Calculated properties

Q: What does r2SCAN+rVV10 give for VTc₂O₈ [C2/m] (remark: has imaginary modes)?
A: The most imaginary phonon frequency is -29 cm-1.

Q: What does r2SCAN+U give for BaNdMn₂O₅ [P4/mmm] (remark: has imaginary modes)?
A: The most imaginary phonon frequency is -118 cm-1.

Q: What does r2SCAN+rVV10 give for La₃GeS₆ [Cmc2₁] (remark: has imaginary modes)?
A: The most imaginary phonon frequency is -81 cm-1.

Q: What does r2SCAN+U give for Sr₃Co₂O₆ [C2/c] (remark: has imaginary modes)?
A: The most imaginary phonon frequency is -81 cm-1 and the highest phonon frequency is 625 cm-1.